r2SCAN meta-GGA run on (111)-oriented L12 PtCo3 surface, film thickness 8.3 Å (remark: doubtful: it includes the strain energy of another functional's geometry) finished: surface energy = 2.00 J/m²
GGA-PBE run on In2GaAlSb4 (P-42m), Mg substituting for In, 25% Mg finished: lattice constant a = 6.377 Å, lattice constant c = 6.466 Å, mean distance from the doped site to its 4 nearest neighbours = 2.786 Å, change in volume per atom = -1.073 %
GGA-PBEsol run on LiFeP (P4/nmm), (100) surface, 7.4 Å film (remark: doubtful) finished: work function = 4.31 eV
GGA-PBEsol run on YGa4InN6 (P3m1), O_N defect (site 3 of 6), 1/18 substitution finished: lattice constant a = 3.338 Å, lattice constant c = 16.37 Å, mean distance from the doped site to its 4 nearest neighbours = 2.133 Å, change in volume per atom = 0.962 %
MEAM (force field) run on L12 MnNi3 (Pm-3m), (111) surface, 6.1 Å film finished: surface energy = 1.56 J/m²
r2SCAN meta-GGA run on nickeline (NiAs) (P63/mmc), (11-20) surface, 7.3 Å film finished: surface energy = 1.04 J/m²
WC run on Cd4S2SeTe (R3m), neutral Cd vacancy (next to 1 S and 3 Se), 32-atom cell finished: calculated widest gap near the Fermi level = 0.607 eV, calculated gap between filled and empty levels = 0.000 eV
PBEsol+D3 run on ordered InTe0.5Se0.5 (P6_3mc), two-dimensional crystal, N = 2 layers finished: calculated band gap = 0.84 eV
GGA-PBEsol run on (100)-oriented NiFeYSi2 surface (I-4m2), film thickness 3.8 Å (remark: doubtful) finished: work function = 4.26 eV
r2SCAN+D3(BJ)+SOC run on AlSc3YN5 (R3m), N_i^0 defect, 30-atom host supercell, chemical potentials taken from the elemental phases (remark: doubtful: it includes the strain energy of another functional's geometry) finished: formation energy = 2.68 eV
HSE06 hybrid DFT run on SnTiHf2O8 (Immm), V_O^0 defect (next to 2 Hf and 1 Sn), supercell of 24 atoms finished: calculated widest gap near the Fermi level = 2.183 eV, calculated gap between filled and empty levels = 2.183 eV
WC run on (001)-oriented Ruddlesden-Popper TiSr2O4 surface (I4/mmm), film thickness 12.5 Å finished: electron affinity = 1.61 eV
GGA-PBE run on Ta2W3CN4 (P-6m2), O substituting for N (next to 6 W), 25% O finished: density of states within about 0.4 eV of the Fermi level = 0.336 states/eV per atom
DFT-LDA run on (001)-oriented FeSb2 surface (Pnnm), film thickness 7.8 Å (remark: doubtful) finished: density of states within about 0.2 eV of the Fermi level = 0.887 states/eV per atom
SevenNet-l3i5 (machine-learned potential) run on InTlP2 (R3m) finished: elastic constant C44 = 25.75 GPa, Poisson's ratio (Hill average) = 0.233, longitudinal speed of sound in a polycrystal = 3.777 km/s, transverse speed of sound in a polycrystal = 2.229 km/s, elastic Debye temperature = 244.6 K
RPBE run on (110)-oriented ZnCa4O5 surface (I4/m), film thickness 10.6 Å (remark: doubtful: it includes the strain energy of another functional's geometry) finished: surface energy = 1.13 J/m²